DFT results

## tetragonal LaRuSi2Tc (I-4m2)
DFT (r2SCAN) results
mean formation energy of a set of vacancies: 2.88 eV

## trigonal HfN2Zr3 (P-3m1), (10-11)-oriented surface
DFT (r2SCAN) results
γ_surf: 1.90 J/m²

## tetragonal In13LiNi6 (I-4m2)
DFT (r2SCAN) results
ρ_calc: 8.01 g/cc
energy relative to competing phases: 46 meV atom⁻¹
atomisation energy per atom: 3.20 eV atom⁻¹
density of states at the Fermi energy: 0.37 per eV per atom

## La2YTaO7 (Cmcm)
DFT (PBEsol) results
net magnetization: 0.00 μ_B/atom